rev-vdW-DF2 run on the reaction HCOOH* → COOH* + H* on Ir(211) precovered with 9.1 CO per nm², 1.09 nm² cell finished: r(C···H) of the scissile bond in the transition structure = 1.19 Å, abs(ν_imag) at the TS, rigid slab = 166 cm⁻¹, net Bader charge on the adsorbate in the activated complex = -0.10 e, zero-point energy correction to the forward activation energy = -0.12 eV
rev-vdW-DF2 run on reaction Pt(CH3)2(cod)* → Pt(cyclo[CH2CH2CHCHCH2CHCHCH])(CH3)2* + H* on Pt(111), cod: 1,5-cyclooctadiene (remark: it probably has a faster way to split) finished: r(C···H) of the scissile bond in the transition structure = 2.58 Å, abs(ν_imag) at the TS, rigid slab = 221 cm⁻¹, net Bader charge on the adsorbate in the activated complex = 0.44 e, zero-point energy correction to the forward activation energy = -0.14 eV
rev-vdW-DF2 run on surface step CH2C(O)CHC(CH)O* + O* → CH2C(O)CHC(C)O* + OH* on the (100) face of rhodium finished: r(C···H) of the scissile bond in the transition structure = 1.36 Å, H-O bond length in the transition state (forming bond) = 1.31 Å, abs(ν_imag) at the TS, rigid slab = 1608 cm⁻¹, net Bader charge on the adsorbate in the activated complex = -1.56 e, zero-point energy correction to the forward activation energy = -0.11 eV
rev-vdW-DF2 run on the reaction (CH3)3CNH2* → CH3C(CH2)(CH3)NH2* + H* on Ru(0001) precovered with 2.9 tmm per nm², 1.02 nm² cell, tmm: trimethylenemethane finished: r(C···H) of the scissile bond in the transition structure = 1.53 Å, abs(ν_imag) at the TS, rigid slab = 1016 cm⁻¹, net Bader charge on the adsorbate in the activated complex = -0.07 e, zero-point energy correction to the forward activation energy = -0.10 eV
rev-vdW-DF2 run on reaction Ti(N(CH3)2)2Cl2* → Ti(CH3NCH2)(N(CH3)2)Cl2* + H* on Si-terminated C54-TiSi2(111) precovered with 5.1 I per nm², cell cross-section 1.36 nm^2 finished: r(C···H) of the scissile bond in the transition structure = 1.91 Å, abs(ν_imag) at the TS, rigid slab = 71 cm⁻¹, net Bader charge on the adsorbate in the activated complex = -0.09 e, zero-point energy correction to the forward activation energy = -0.13 eV